DFT results

Crystal, Space group, Theory, Result
GaAlAs2, P3m1, PET-OMAD-S (machine-learned potential), elastic stiffness c44 29.49 GPa; Hill-averaged Poisson ratio 0.277; estimated Vickers hardness (empirical correlation) 5.377 GPa; aggregate compressional wave velocity VP 5.071 km s⁻¹; transverse acoustic velocity vT in polycrystalline form 2.818 km s⁻¹; Debye temperature (elastic) 329.4 K
Ti₄C₂SiSn, "P6̄m2, hexagonal", PET-OMAD-S (machine-learned potential), elastic stiffness c44 114.9 GPa; Hill-averaged Poisson ratio 0.226; aggregate compressional wave velocity VP 7.111 km s⁻¹; transverse acoustic velocity vT in polycrystalline form 4.232 km s⁻¹; Debye temperature (elastic) 585.0 K
WMoPt₄, "P4/mmm, tetragonal", EAM (force field), elastic stiffness c44 61.84 GPa; Hill-averaged Poisson ratio 0.409; aggregate compressional wave velocity VP 3.634 km s⁻¹; transverse acoustic velocity vT in polycrystalline form 1.426 km s⁻¹; Debye temperature (elastic) 192.7 K
In₂Al₃As₅, "R3̄m, rhombohedral", MACE-MPA-0 (machine-learned potential), elastic stiffness c44 36.48 GPa; Hill-averaged Poisson ratio 0.314; aggregate compressional wave velocity VP 4.537 km s⁻¹; transverse acoustic velocity vT in polycrystalline form 2.365 km s⁻¹; Debye temperature (elastic) 288.2 K